{"formula": "HCHO adsorbed on the (0001) face of ruthenium with an existing adlayer of 1.9 EtCp/nm²", "case": "supercell area of 1.59 nm²", "xc": "rev-vdW-DF2", "remark": "this method missed its lab check on clean surfaces", "adsorbate binding energy (negative = attractive) [eV]": -1.31}
{"formula": "N2 adsorbed on hydroxylated anatase TiO2(001), with 4.7 terminal OH per nm²", "case": "coverage 0.78 per nm², intact", "xc": "RPBE-D3//r2SCAN+rVV10", "remark": "not checked against measurements; the real surface's reconstruction is left out", "electronic adsorption energy ΔE_ads, exothermic negative [eV]": -0.19}
{"formula": "CF4 on the α-cristobalite SiO2(101) facet with 4.9 Si–CH3 moieties per nm²", "case": "adsorbed without dissociation, 0.61/nm²", "xc": "HSE06-D3//r2SCAN+rVV10", "remark": "not checked against measurements", "electronic adsorption energy ΔE_ads, exothermic negative [eV]": -0.11}
{"formula": "O adatom on OH/H-terminated Ge(100)-(2×1) (one of each per dimer, all OH on the same side of the row)", "case": "coverage of 0.78 nm⁻²", "xc": "rev-vdW-DF2//r2SCAN+rVV10", "remark": "not checked against measurements; a bond of the surface opens", "electronic adsorption energy ΔE_ads, exothermic negative [eV]": -5.66, "adsorption energy per half O2 molecule consumed, free O2 as reference [eV]": -2.58}
{"formula": "NbBr4/NbSi2(10-12) (Si-terminated)", "xc": "optB88-vdW//rev-vdW-DF2", "remark": "the same calculation in rev-vdW-DF2 missed its lab check", "adsorbate binding energy (negative = attractive) [eV]": -3.16, "formation energy w.r.t. Nb(s) + HBr(g) + H2(g) [eV]": -6.06}
{"formula": "OH on a Si(100)-(2×1) slab whose dimer atoms each carry one Cl", "case": "adsorbed without dissociation, 0.85/nm²", "xc": "HSE06-D3//r2SCAN+rVV10", "remark": "not checked against measurements; at best metastable, as a reacted form is lower in r2SCAN+rVV10; a bond of the surface opens", "electronic adsorption energy ΔE_ads, exothermic negative [eV]": -2.65}
{"formula": "HNMe2 adsorbed on bare β-Ga2O3(010)", "case": "coverage 0.73 per nm², intact", "xc": "r2SCAN+rVV10", "remark": "the surface is metastable, as it has a lower form", "electronic adsorption energy ΔE_ads, exothermic negative [eV]": -2.33}
{"formula": "TiCl4 adsorption complex on hydroxylated m-HfO2(-111) (2.3 terminal OH/nm², 2.3 bridging OH/nm², 2.3 H2O/nm²)", "case": "adsorbed without dissociation, 0.76/nm²", "xc": "rev-vdW-DF2//r2SCAN+rVV10", "remark": "not checked against measurements; partly dissociated, with a bond stretched by over 18%; a bond of the surface opens", "electronic adsorption energy ΔE_ads, exothermic negative [eV]": -1.82}
{"formula": "NH3 adsorbed on bare Nb(110)", "case": "coverage 0.81 per nm², intact", "xc": "r2SCAN+rVV10", "remark": "this method missed its lab check", "electronic adsorption energy ΔE_ads, exothermic negative [eV]": -1.11}
{"formula": "Ta(OEt)5 adsorbed on hydroxylated α-Al2O3(0001), with 15.3 bridging OH per nm²", "case": "adsorbed without dissociation, 0.73/nm²", "xc": "ωB97M-V//r2SCAN+rVV10", "remark": "not checked against measurements; counts from the monomer, though the vapour can be largely dimers", "electronic adsorption energy ΔE_ads, exothermic negative [eV]": -2.18}
{"formula": "hexafluorobutadiene adsorbed on Mo(110), with half a layer of O in threefold hollows (2×1)", "case": "adsorbed without dissociation, 0.89/nm²", "xc": "rev-vdW-DF2", "remark": "not checked against measurements; a bond of the surface opens", "electronic adsorption energy ΔE_ads, exothermic negative [eV]": -0.84}
{"formula": "RuO4 adsorbed on bare monoclinic ZrO2(-111)", "case": "coverage 0.75 per nm², intact", "xc": "r2SCAN+rVV10", "remark": "not checked against measurements", "electronic adsorption energy ΔE_ads, exothermic negative [eV]": -1.33}
{"formula": "Si(nPr)Cl3 adsorbed on bare monoclinic WO3(001)", "case": "coverage 0.92 per nm², intact", "xc": "rev-vdW-DF2//r2SCAN+rVV10", "remark": "not checked against measurements; at best metastable, as a reacted form is lower in r2SCAN+rVV10", "electronic adsorption energy ΔE_ads, exothermic negative [eV]": -0.65}
{"formula": "Ni(dmap)2 adsorbed on Al/Ni-terminated NiAl(110) precovered with 12.2 Al per nm²", "case": "1.64 nm² cell, dmap: 1-dimethylamino-2-propoxide", "xc": "r2SCAN+rVV10//rev-vdW-DF2", "remark": "the same calculation in rev-vdW-DF2 missed its lab check on clean surfaces", "adsorbate binding energy (negative = attractive) [eV]": -1.88, "change in E_ads with respect to the pristine surface (positive = less strongly bound) [eV]": 0.61}
{"formula": "atomic Br adsorbed on bare TiN(100)", "case": "coverage 0.86 per nm²", "xc": "vdW-DF2", "remark": "the same calculation in r2SCAN+rVV10 missed its lab check", "electronic adsorption energy ΔE_ads, exothermic negative [eV]": -3.35, "adsorption energy per half Br2 molecule consumed, free Br2 as reference [eV]": -2.30}
{"formula": "Mo(N(CH3)2)4 adsorbed on Mo/Si-terminated tetragonal MoSi2(110)", "xc": "r2SCAN+rVV10//rev-vdW-DF2", "remark": "the same calculation in rev-vdW-DF2 missed its lab check", "adsorbate binding energy (negative = attractive) [eV]": -4.35, "reaction energy to form it from solid molybdenum and gaseous CH4, NH3 and H2 [eV]": 5.88}
{"formula": "SiFI3 on CsCl-structured RuSi(110), mixed Ru/Si termination", "xc": "r2SCAN+rVV10//rev-vdW-DF2", "remark": "the same calculation in rev-vdW-DF2 missed its lab check; some starts fell apart, so it may be short-lived", "adsorbate binding energy (negative = attractive) [eV]": -1.20, "E_form using HF, SiH4, HI and H2 gases as references [eV]": -4.53}
{"formula": "GeH4 adsorbed on bare Cu(111)", "case": "coverage 1.14 per nm², intact", "xc": "rev-vdW-DF2", "remark": "the same calculation in r2SCAN+rVV10 missed its lab check; at best metastable, as a reacted form is lower in r2SCAN+rVV10", "electronic adsorption energy ΔE_ads, exothermic negative [eV]": -0.26}
{"formula": "XeF2 adsorbed on OH-terminated 4H-SiC(0001), with one OH on each top Si atom", "case": "adsorbed without dissociation, 1.02/nm²", "xc": "RPBE-D3//r2SCAN+rVV10", "remark": "not checked against measurements; an idealized termination", "electronic adsorption energy ΔE_ads, exothermic negative [eV]": -0.23}
{"formula": "AlCl2F adsorbed on IrAl(110) exposing both Al and Ir atoms", "xc": "optB88-vdW//rev-vdW-DF2", "remark": "the same calculation in rev-vdW-DF2 missed its lab check", "adsorbate binding energy (negative = attractive) [eV]": -2.24, "reaction energy to form it from solid aluminum and gaseous HCl, HF and H2 [eV]": -5.79}
{"formula": "atomic Cl adsorbed on Si0.5Ge0.5(100), with OH on each dimer's Si and H on its Ge, on alternate sides of the row", "case": "coverage of 0.82 nm⁻²", "xc": "rev-vdW-DF2//r2SCAN+rVV10", "remark": "not checked against measurements; one random arrangement of the alloy; a bond of the surface opens", "electronic adsorption energy ΔE_ads, exothermic negative [eV]": -2.28, "adsorption energy per half Cl2 molecule consumed, free Cl2 as reference [eV]": -0.87}
{"formula": "acetylacetone (enol) adsorbed on β-Si3N4(0001) with 6.0 F and 6.0 NH per nm²", "case": "adsorbed without dissociation, 0.67/nm²", "xc": "RPA@PBEsol//r2SCAN+rVV10", "remark": "not checked against measurements", "electronic adsorption energy ΔE_ads, exothermic negative [eV]": -0.47}
{"formula": "Pt(MeCp)Me3 adsorbed on hydroxylated rutile SnO2(110), with 4.7 terminal OH and 4.7 bridging OH per nm²", "case": "adsorbed without dissociation, 0.78/nm²", "xc": "HSE06-D3//r2SCAN+rVV10", "remark": "not checked against measurements; the gap nearly closes, so it's sensitive to the cell and method; depends on the slab's thickness", "electronic adsorption energy ΔE_ads, exothermic negative [eV]": -0.75}
{"formula": "cyclo[CH(CH2CH3)CH2CH2CH2CH2]* on Al/Co-terminated CoAl(110)", "xc": "r2SCAN+rVV10//rev-vdW-DF2", "remark": "the same calculation in rev-vdW-DF2 missed its lab check; the slab's lower magnetic state isn't used", "adsorbate binding energy (negative = attractive) [eV]": -0.85, "E_f (vs. CH4(g), H2(g)) [eV]": 4.42}
{"formula": "SiCl2I2 on the Si-terminated IrSi(011) surface (axes b < a < c)", "xc": "rev-vdW-DF2", "remark": "this method missed its lab check", "adsorbate binding energy (negative = attractive) [eV]": -0.83, "E_form using HCl, SiH4, HI and H2 gases as references [eV]": -3.69}
{"formula": "F2(ads) on freestanding ML-MoS2", "case": "adsorbed without dissociation, 0.72/nm²", "xc": "rev-vdW-DF2//r2SCAN+rVV10", "remark": "not checked against measurements; at best metastable, as a reacted form is lower in r2SCAN+rVV10", "electronic adsorption energy ΔE_ads, exothermic negative [eV]": -0.10}
{"formula": "HfBr4 on clean Cu2O(111)", "case": "adsorbed without dissociation, 0.81/nm²", "xc": "r2SCAN+rVV10", "remark": "not checked against measurements; partly dissociated, with a bond stretched by over 18%; the gap nearly closes, so it's sensitive to the cell and method; the surface is metastable, as it has a lower form; a bond of the surface opens", "electronic adsorption energy ΔE_ads, exothermic negative [eV]": -4.45}
{"formula": "SF6(ads) on clean Ta(110)", "case": "adsorbed without dissociation, 0.81/nm²", "xc": "rev-vdW-DF2", "remark": "the same calculation in r2SCAN+rVV10 missed its lab check; at best metastable, as a reacted form is lower in r2SCAN+rVV10", "electronic adsorption energy ΔE_ads, exothermic negative [eV]": -0.19}
{"formula": "Ti(OiPr)4 adsorbed on fluorinated wurtzite ZnO(10-10), with 11.9 F per nm²", "case": "adsorbed without dissociation, 0.50/nm²", "xc": "RPBE-D3//r2SCAN+rVV10", "remark": "not checked against measurements; the surface is metastable, as it has a lower form; a bond of the surface opens", "electronic adsorption energy ΔE_ads, exothermic negative [eV]": -1.79}
{"formula": "HBr on clean In0.5Ga0.5As(110)", "case": "adsorbed without dissociation, 0.69/nm²", "xc": "RPBE-D3//r2SCAN+rVV10", "remark": "the same calculation in r2SCAN+rVV10 missed its lab check; the alloy is an ordered stand-in; at best metastable, as a reacted form is lower in r2SCAN+rVV10", "electronic adsorption energy ΔE_ads, exothermic negative [eV]": -0.31}
{"formula": "NH-precovered Rh(111) (4.0 NH per nm²) with adsorbed N2H4", "case": "supercell area of 1.01 nm²", "xc": "rev-vdW-DF2", "remark": "this method missed its lab check on clean surfaces", "adsorbate binding energy (negative = attractive) [eV]": -1.21, "change in E_ads with respect to the pristine surface (positive = less strongly bound) [eV]": 0.35}
{"formula": "Ni(acac)2 on Ni(111)", "case": "acac: acetylacetonate", "xc": "optB88-vdW//rev-vdW-DF2", "remark": "the same calculation in rev-vdW-DF2 missed its lab check", "adsorbate binding energy (negative = attractive) [eV]": -2.18, "reaction energy to form it from solid nickel and gaseous CH4, H2O and H2 [eV]": 8.60}